First-principles data

r2SCAN gives a Zn atom (neighbours O at 1.89, 1.92 and 1.97 Å; nearest metal Zn at 2.82 Å; 2.06 Å from the defect) at an O vacancy (charge +2; the missing O was bonded to 4 Zn; nearest metals Zn at 2.1 Å, Zn at 2.4 Å, Zn at 2.6 Å, Zn at 3.0 Å and Ga at 3.2 Å) in amorphous gallium-zinc oxide (1:5 Ga:Zn) (remark: such values missed their lab check; a learned potential made the glass; includes a lasting rearrangement of the glass) a QCC C_Q for Zn-67 of 50.7 MHz and a quadrupolar asymmetry of 0.21.
r2SCAN gives a Zn atom (bonded to 4 O; 3.02 Å from the defect) at interstitial H (charge -1; as a hydroxyl; nearest metals Ga at 2.3 Å, In at 2.8 Å, In at 2.8 Å, In at 2.9 Å and Ga at 2.9 Å) in amorphous indium gallium zinc oxide with an atomic ratio of In:Ga:Zn = 2:3:1 (remark: such values missed their lab check; a learned potential made the glass; metals trap two of the electrons, and in HSE06 such forms are almost never as stable as charge +1; includes a lasting rearrangement of the glass; the sign means little, as η is near 1) a QCC C_Q for Zn-67 of 6.9 MHz and a quadrupolar asymmetry of 0.91.
HSE06 on r2SCAN geometries predicts that a Zn atom (neighbours O at 1.88, 1.89 and 1.92 Å; nearest metal Ga at 3.04 Å; 2.85 Å from the defect) at an O vacancy (charge +2; the missing O was bonded to 1 In and 3 Zn; nearest metals Zn at 2.0 Å, Zn at 2.5 Å, In at 2.5 Å, Zn at 2.9 Å and Zn at 3.2 Å) in low-density amorphous InGaZnO₄ (4.75 g/cm³) (remark: such values missed their lab check; a learned potential made the glass) has a QCC C_Q for Zn-67 of 54.3 MHz and a quadrupolar asymmetry of 0.20.
HSE06 on r2SCAN geometries predicts that a Zn atom (bonded to 4 O; 2.80 Å from the defect) at an O vacancy (charge +2; the missing O was bonded to 2 Ga and 2 Zn; nearest metals Ga at 2.2 Å, Zn at 2.4 Å, Ga at 2.4 Å, Zn at 2.7 Å and Zn at 2.8 Å) in amorphous gallium-zinc oxide (2:1 Ga:Zn) (remark: such values missed their lab check; a learned potential made the glass) has a QCC C_Q for Zn-67 of 19.8 MHz.
HSE06 on r2SCAN geometries gives a Zn atom (bonded to 4 O; 3.31 Å from the defect) at an O vacancy holding one H (charge -1; as H on metal; the missing O was bonded to 1 In and 3 Zn; nearest metals Zn at 1.9 Å, Zn at 2.0 Å, Zn at 2.1 Å, In at 2.6 Å and Zn at 3.1 Å) in amorphous indium-zinc oxide (1:5 In:Zn) (remark: such values missed their lab check; a learned potential made the glass; metals trap two of the electrons, and in HSE06 such forms are almost never as stable as charge +1) a QCC C_Q for Zn-67 of 9.0 MHz.
LAK on r2SCAN geometries predicts that a Zn atom (bonded to 3 O; to 4 O without the defect; 2.57 Å from the defect) at interstitial H (charge -1; as a hydroxyl; nearest metals Zn at 2.3 Å, Zn at 2.3 Å, Zn at 2.5 Å, Zn at 2.6 Å and Zn at 2.8 Å) in amorphous indium gallium zinc oxide with an atomic ratio of In:Ga:Zn = 2:1:3 (remark: such values missed their lab check; a learned potential made the glass; metals trap two of the electrons, and in HSE06 such forms are almost never as stable as charge +1; includes a lasting rearrangement of the glass) has a QCC C_Q for Zn-67 of 15.3 MHz.
HSE06 on r2SCAN geometries gives a Zn atom (bonded to 4 O at 1.85 to 2.00 Å) in amorphous indium-zinc oxide (5:1 In:Zn) (defect-free quenched configuration #4) (remark: such values missed their lab check; a learned potential made the glass) a QCC C_Q for Zn-67 of 24.6 MHz.
HSE06 on r2SCAN geometries predicts that a Zn atom (bonded to 5 O; 3.95 Å from the defect) at interstitial H (charge -1; as H on metal; nearest metals In at 1.9 Å, In at 2.1 Å, Zn at 2.7 Å, Zn at 2.9 Å and In at 3.1 Å) in amorphous indium gallium zinc oxide with an atomic ratio of In:Ga:Zn = 5:1:6 (remark: such values missed their lab check; a learned potential made the glass; usually not the lowest form at this charge; the sign means little, as η is near 1) has a QCC C_Q for Zn-67 of 23.0 MHz.
LAK on r2SCAN geometries gives a Zn atom (bonded to 4 O; 2.50 Å from the defect) at interstitial H (charge +1; as a hydroxyl; nearest metals Zn at 2.3 Å, Zn at 2.5 Å, In at 2.7 Å, In at 2.7 Å and In at 2.7 Å) in amorphous indium-zinc oxide (1:2 In:Zn) (remark: such values missed their lab check; a learned potential made the glass) a QCC C_Q for Zn-67 of -11.0 MHz.
LAK on r2SCAN geometries gives a Zn atom (bonded to 4 O; 3.39 Å from the defect) at an O vacancy (charge +2; the missing O was bonded to 2 In and 2 Zn; nearest metals Zn at 2.1 Å, Zn at 2.2 Å, In at 2.3 Å, In at 2.8 Å and In at 3.3 Å) in amorphous indium-zinc oxide (1:1 In:Zn) (remark: such values missed their lab check; a learned potential made the glass) a QCC C_Q for Zn-67 of 17.5 MHz.
HSE06 on r2SCAN geometries gives a Zn atom (bonded to 4 O at 1.86 to 2.11 Å) in amorphous gallium-zinc oxide (1:2 Ga:Zn) (defect-free quenched configuration #5) (remark: such values missed their lab check; a learned potential made the glass) a QCC C_Q for Zn-67 of 34.4 MHz.
HSE06 on r2SCAN geometries predicts that a Zn atom (bonded to 4 O at 1.91 to 2.50 Å) in amorphous indium gallium zinc oxide with an atomic ratio of In:Ga:Zn = 1:3:6 (defect-free quenched configuration #6) (remark: such values missed their lab check; a learned potential made the glass) has a QCC C_Q for Zn-67 of 37.0 MHz.